With rev-vdW-DF2, we obtain for the reaction Nb(N(CH3)2)* + H* → Nb* + HN(CH3)2* on Si-terminated NbSi2(10-12) a length of the breaking Nb-N bond in the transition state of 3.71 angstrom, a N-H bond length in the transition state (forming bond) of 1.54 angstrom, a ν_imag of the transition state (magnitude, slab frozen) of 983 cm-1, a Q_ads^TS (Bader, net) of -0.16 e and a ΔZPE‡ (forward) of -0.05 eV.